First-principles data

amorphous indium gallium zinc oxide with an atomic ratio of In:Ga:Zn = 2:1:3, O atom (bonded to 2 In and 1 Ga; 3.93 Å from the defect) at interstitial H (charge -1; as a hydroxyl; nearest metals Zn at 2.3 Å, In at 2.5 Å, Zn at 2.6 Å, In at 2.8 Å and In at 2.8 Å) / r²SCAN (remark: such values missed their lab check; a learned potential made the glass; it may ionize in a larger cell; metals trap two of the electrons, and in HSE06 such forms are almost never as stable as charge +1) / ¹⁷O quadrupole coupling constant (C_Q) 4.04 MHz / η (EFG) 0.78
amorphous In-Ga-O with In:Ga = 1:5, O atom (bonded to 3 Ga; 3.16 Å from the defect) at an O vacancy (charge 0; the missing O was bonded to 3 Ga; nearest metals Ga at 1.4 Å, Ga at 1.8 Å, Ga at 2.2 Å, Ga at 3.4 Å and Ga at 3.4 Å) / r²SCAN (remark: not checked against measurements; a learned potential made the glass; with the core hole its sign may differ) / initial-state chemical shift of the O 1s binding energy from its mean in the defect-free film -0.34 eV / O 1s binding energy shift in the initial-state approximation, relative to the same atom without the defect -0.02 eV
HCl* + O* -> OH* + Cl* step on the Ni(111) slab / optB88-vdW//rev-vdW-DF2 (remark: the same calculation in rev-vdW-DF2 missed its lab check; the path may rise further; only an estimate, as no saddle converged; the top lies below the separated reactants or products) / activation barrier with respect to the separately adsorbed reactants -0.06 eV
bare Mo(110) substrate, ordered monolayer of the thiol C11H25NS (R-SH → RS* + ½ H2, R = 11-aminoundecyl), 4.77 molecules/nm², 1 per cell / rev-vdW-DF2 (remark: this kind of calculation missed its lab check; such changes were mostly too negative) / overlayer-induced change in work function ΔW -2.18 eV
gaseous Mn(OH)(acac), name: (acetylacetonato)(hydroxo)manganese / ωB97M-V without VV10//ωB97X-D3(BJ) / molecular dipole moment 4.19 D
RuF₅(g) + 4 AlH(CH₃)₂(g) = RuAl(s) + 2 Al(CH₃)₂F(g) + AlF₃(g) + 4 CH₄(g) / RPBE//rev-vdW-DF2 (remark: this method missed its lab check, putting depositions too far uphill) / ΔE_elec of reaction -16.12 eV / Gibbs free energy of reaction at 200 °C and 1 bar partial pressure of each gas -16.14 eV / Gibbs free energy of reaction at 300 °C and 1 bar partial pressure of each gas -16.23 eV / Gibbs free energy of reaction at 400 °C and 1 bar partial pressure of each gas -16.31 eV
amorphous indium gallium zinc oxide with an atomic ratio of In:Ga:Zn = 2:1:2, O atom (bonded to 2 In, 1 Ga and 1 Zn; 3.84 Å from the defect) at an O vacancy holding one H (charge -1; as H on metal; the missing O was bonded to 1 In, 1 Ga and 1 Zn; nearest metals Ga at 1.8 Å, Zn at 1.9 Å, Zn at 2.5 Å, In at 2.7 Å and Ga at 3.6 Å) / LAK on r2SCAN geometries (remark: such values missed their lab check; a learned potential made the glass; it may ionize in a larger cell; metals trap two of the electrons, and in HSE06 such forms are almost never as stable as charge +1) / ¹⁷O quadrupole coupling constant (C_Q) -2.98 MHz
a bilayer of SnSSe (Se-Sn-S from the bottom) on HfSe2 in AbC BcA stacking, sites lettered from the bottom, anions in capitals, strained to a common lattice / rev-vdW-DF2 (remark: not checked against measurements) / potential step ΔV (upper minus lower vacuum) -433.9 mV / interlayer shear mode frequency in the rigid-layer approximation 11.8 cm⁻¹ / interlayer breathing mode frequency in the rigid-layer approximation 28.3 cm⁻¹
ordered Mg₀.₂₅Zn₀.₇₅Se (P4̄3m, No. 215), molybdenum interstitial, atomically ordered alloy / r²SCAN (remark: this charge state isn't settled) / net atomic charge of Mo from Bader analysis, defect charge state 0 0.37 e
substrate-free ZrO₂ film 8 cation layers thick, cut parallel to the (112) plane of the tetragonal P42/nmc crystal, Miller indices referred to a 3.6 × 3.6 × 5.2 Å cell, 1 HCl adsorbed per 37 Å² surface cell on each side / LDA on r2SCAN+rVV10 geometries (remark: not checked against measurements; the bare film is only metastable; it may have no barrier to the lower form; only metastable) / adsorption energy per HCl relative to the bare film (negative if favorable) -2.625 eV
Ge dangling bond with three Ge back-bonds in the near-interface region of Ge(001) covered by Al₂O₃, 0.7 Å into the Ge from interface 1, the upper (001) face of Ge against Al2O3, total charge 0, reaction: Ge-H + H2O → Ge-OH + H2 / r²SCAN (remark: one path at one site in one model; an end point may not be fully relaxed; more than one step, with one saddle converged; not checked against measurements) / saddle-point energy measured from the neutral passivated site and a gas-phase H₂O molecule at infinite separation 1.37 eV
Hf₀.₅Zr₀.₅O₂/SiO₂/(001) Si heterostructure, Hf atom (bonded to 5 O at 2.00 to 2.11 Å; 2.1 Å from the defect's centre; 3.8 Å into the amorphous Hf0.5Zr0.5O2 from the SiO2/Hf0.5Zr0.5O2 interface nearest the channel's lower face) at an O vacancy (charge 0; 2.8 Å into the amorphous Hf0.5Zr0.5O2 from the SiO2/Hf0.5Zr0.5O2 interface nearest the channel's lower face) in a stack / HSE06 ΔSCF (remark: atoms' shifts narrowly missed their lab check; one small model of the interface; a final state kept from drawing electrons into an empty level; the frozen core made Hf's shifts 21% too large in test molecules) / core-level shift (CLS) of Hf 4f from its mean binding energy inside the pristine (defect-free) amorphous Hf₀.₅Zr₀.₅O₂ -0.74 eV
cleavage of the Si–Sb bond between SiF₃ and SbH₂ by HF₂⁻ (aq), cluster model of antimony-doped Si, 3 additional explicit water molecules, 1 M etchant, associative mechanism / ωB97M-V/C-PCM//B3LYP-D4 (remark: this method missed its lab check) / Gibbs free energy barrier at 25 °C (largest rise from the reactants or any preceding minimum) 28.2 kJ/mol / log₁₀(k_TST/s⁻¹) per bond (25 °C, [etchant] = 1 M) 7.8
4H-SiC (P63mc), Mg on Si's site next to interstitial H, on the quasi-cubic site of Si, net spin 1 μB at charge 0 and 0 μB at charge -1 / HSE / generalized coordinate change ΔQ, charge states 0/-1 0.76 amu^½ Å / largest single-atom relaxation between charge states 0 and -1 0.07 Å
first intermediate in the aqueous cleavage of the Si-Si bond of Si(OH)3-Si(SiH3)3 (a cluster model of silicon) by HF, 3 further explicit waters, etchant at 1 mol/L, associative path; at this point: adduct / ωB97M-V/SMD//B3LYP-D4 / Si-Si Wiberg bond order (bond to the leaving group) 0.83 / q_IAO(central Si) 1.60 e / IAO charge on the leaving Si -0.27 e / Si–F Wiberg index for the newly created bond 0.45
PtSi (Pnma), MnP-type structure, axes b < a < c, in shear on (101) along [010], other stresses relaxed / r²SCAN (remark: in r2SCAN the structure is unstable, or nearly so, even before it's strained) / relative volume change at 15.4% shear strain 2.2 % / relative volume change at 17.5% shear strain 3.0 % / relative volume change at 21% shear strain 4.5 %
SiH₄* → SiH₃* + H* on Rh(211) already carrying 5.6 × 10¹⁴ Cl adatoms/cm², 1.07 nm² surface supercell / harmonic transition-state theory on optB88-vdW//rev-vdW-DF2 (remark: the same calculation in rev-vdW-DF2 missed its lab check on clean surfaces' barriers; an adsorbed state may be short-lived; no saddle, as the path falls straight to the products) / common logarithm of the rate constant of the back reaction in s⁻¹ per site, at 300 °C and unit coverages -3.6
reaction Al(N(CH3)2)3* → Al(N(CH3)2)2* + N(CH3)2* on Al-terminated θ-CuAl2(001) precovered with 15.9 Al per nm², 1.83 nm² surface supercell / harmonic transition-state theory on r2SCAN+rVV10//rev-vdW-DF2 (remark: the same calculation in rev-vdW-DF2 missed its lab check on clean surfaces' barriers; the surface itself rearranges; may be too fast, as any rise to the separated fragments isn't counted) / log10 of the reaction probability per incident gas molecule at 300 °C 0.0
ordered Hf₀.₅Zr₀.₅O₂ (Pc, No. 7), oxygen vacancy defect paired with an oxygen vacancy defect, O site with Hf×2, Zr×2 at ⟨d⟩ = 2.19 Å plus O site with Hf×2, Zr×2 at ⟨d⟩ = 2.19 Å, spin moment 0 μB at q = 0, 1 μB at q = -1, metastable configuration for q = 0 / r²SCAN (remark: one charge is never the lowest (negative U); such energies were too low in their lab check) / vertical photoionization energy for electron emission from charge state -1 1.03 eV
the aqueous cleavage of the Si-Si bond of SiH-Si at a corner of a ten-atom cage cut from silicon and capped with H, as on a (111) face (a cluster model of silicon) by HF with H3O⁺, 3 further explicit waters, etchant at 1 mol/L, its parts already together, direct path with no adduct / r2SCAN-D4/SMD//B3LYP-D4 (remark: this method missed its lab check; the change with temperature is unreliable) / lg(k/s⁻¹) per bond from Eyring theory at 80 °C and c(preassociated etchant) = 1 mol/L -12.0
amorphous-phase InGaZnO₄, O atom (bonded to 2 Ga and 1 Zn; 3.98 Å from the defect) at an O vacancy holding one H (charge -1; as H on metal; the missing O was bonded to 2 In and 2 Zn; nearest metals Zn at 1.8 Å, Zn at 2.0 Å, In at 2.1 Å, In at 2.6 Å and Zn at 3.8 Å) / r²SCAN (remark: not checked against measurements; a learned potential made the glass; it may ionize in a larger cell; metals trap two of the electrons, and in HSE06 such forms are almost never as stable as charge +1; without the cell's charged background, about 0.2 eV higher per unit of positive charge; with the core hole its sign may differ) / initial-state chemical shift of the O 1s binding energy from its mean in the defect-free film 0.18 eV / O 1s binding energy shift in the initial-state approximation, relative to the same atom without the defect 0.08 eV
a shorted capacitor of polar (Pca21) ZrO2 (111) between Ru(0001) electrodes, 6 cation planes thick, hcp Ru strained to fit the film, abrupt single-domain model, polarization counted from cubic fluorite, with 1/2 O added for each outermost cation at its top interface, polarized toward the top interface / RPBE on r2SCAN+rVV10 geometries (remark: the same calculation in HSE06 missed its lab check) / n-type Schottky barrier with polarisation pointing away from the interface 1.50 eV / n-type Schottky barrier with polarisation pointing towards the interface 1.97 eV / φBp at the interface where P points from the electrode into the film 2.44 eV / hole Schottky barrier height with polarization pointing toward the interface 1.97 eV
N diffusion along the coincidence interface of Ir(111) with N-terminated WC-type TaN(0001), 16:13 heterointerface supercell, azimuthal angle 13.9°, misfit strain of 2.7% and 2.7% accommodated in TaN / RPBE (remark: the same calculation in r2SCAN missed its lab check; an idealized interface) / E(substitutional N) − E(most stable N state there) 0.15 eV
bilayer of a-Al₂O₃ on top of a-InGa₃Zn₂O₈, Al atom (bonded to 4 O at 1.81 to 1.93 Å and 1 N at 1.84 Å; bonded to the added N; 3.4 Å into the amorphous Al2O3 from the interface) at an O vacancy with added N (charge 0; spin moment 1 μB; 5.2 Å into the amorphous Al2O3 from the interface) in a stack / r2SCAN ΔSCF on HSE06 geometries (remark: atoms' shifts narrowly missed their lab check; one small model of the interface; the mean of any spin-split line; includes a wider rearrangement of the stack; the frozen core made Al's shifts 12% off in test molecules) / Al 2p core-level shift relative to the same atom in the defect-free structure -0.85 eV
layered hexagonal AlN alloyed with Li and V (12.5% and 12.5% of the cation sublattice, respectively), flat layers imposed, stress-free, Al₃₆Li₆V₆N₄₈ SQS supercell, one configuration / HSE06 on r2SCAN+rVV10 geometries (remark: not checked against measurements) / valence band edge relative to the wurtzite VBM, with levels aligned at the anions -0.40 eV / conduction band minimum relative to that of the wurtzite phase, anion-aligned -0.54 eV
α-SnO (P4/nmm, No. 129), hydrogen interstitial paired with an oxygen vacancy defect, charge +1, atom: O with 4 Sn at 2.19 to 2.29 Å, 2.6 Å from the defect / HSE06 ΔSCF on r2SCAN geometries (remark: such values missed their lab check; the H fills the vacancy) / O 1s core-level shift (CLS) referenced to the ideal bulk crystal 0.23 eV
reaction ScCp3* → Sc(cyclo[CCHCHCHCH])Cp2* + H* on Sc/Si-terminated ScSi(010) (axes c < a < b) / harmonic transition-state theory on r2SCAN+rVV10//rev-vdW-DF2 (remark: the same calculation in rev-vdW-DF2 missed its lab check on barriers; an adsorbate's ring lies on the surface, and has nearly left its metal) / base-10 logarithm of the forward reaction rate constant in s⁻¹ at 200 °C 9.9 / base-10 logarithm of the forward reaction rate constant in s⁻¹ at 300 °C 10.4 / base-10 logarithm of the forward reaction rate constant in s⁻¹ at 400 °C 10.8 / common logarithm of the rate constant of the back reaction in s⁻¹ per site, at 300 °C and unit coverages 2.3
amorphous indium gallium zinc oxide with an atomic ratio of In:Ga:Zn = 10:1:1, Ga atom (with a share of the trapped electrons; neighbours O at 1.84, 1.88 and 1.94 Å; nearest metal In at 2.90 Å; 1.72 Å from the defect) at an O vacancy (charge 0; the missing O was bonded to 3 In and 1 Ga; nearest metals Ga at 1.7 Å, In at 1.9 Å, In at 2.4 Å, In at 2.9 Å and In at 3.5 Å) / HSE06 on r2SCAN geometries (remark: such values missed their lab check; a learned potential made the glass) / ⁷¹Ga quadrupole coupling constant (C_Q) 12.9 MHz / η (EFG) 0.43
AlF₃/α-AlF₃(011̄2) with one AlF₃ unit added, ligand transfer F* + Zn(acac)2 → acac* + ZnF(acac), which hands acac to the added Al atom (originally bonded to 5 F), surface unit cell of 1.92 nm² / ωB97M-V//r2SCAN+rVV10 (remark: not checked against measurements; the product has a lower form) / energy of the separated products relative to the most strongly bound state found 3.16 eV
cleavage of the Ge–Si bond by HF in water for the Ge(SiH₃)(OH)₂-SiH₃ cluster model of SiGe, no extra explicit H2O, [etchant] = 1 M, direct route, no adduct / r2SCAN-D4/SMD//B3LYP-D4 (remark: this method missed its lab check) / G_rel of the reactant complex (RC) at 25 °C, with the infinitely separated reactants set to zero -5.7 kJ/mol / Gibbs energy of activation Δ‡G at 25 °C referenced to the separated reactants (Ge–F bond making, Ge–Si bond breaking, hydrogen transfer) 153.6 kJ/mol / G_rel of the product complex (25 °C, reference: infinitely separated reactants) -47.9 kJ/mol
added Rh atom in a-CaMgSi₂O₆, total charge +3, EF halfway between the band edges, sample mean over cells with the metal at each cell's lowest-energy site / r2SCAN+rVV10 on r2SCAN geometries (remark: not checked against measurements; a learned potential made the glass) / incorporation energy with respect to bulk Rh 4.03 eV / solution energy referenced to the isolated Rh atom -1.76 eV
gaseous CCl3Br, name: bromotrichloromethane / G0W0@ωB97X-D3(BJ)//ωB97X-D3(BJ) (remark: not checked against measurements) / ionization energy of occupied level 8, counted from the highest, degenerate levels grouped 20.3 eV / ionization energy of occupied level 9, counted from the highest, degenerate levels grouped 25.4 eV / ionization energy of occupied level 10, counted from the highest, degenerate levels grouped 26.0 eV / ionization energy of occupied level 11, counted from the highest, degenerate levels grouped 29.5 eV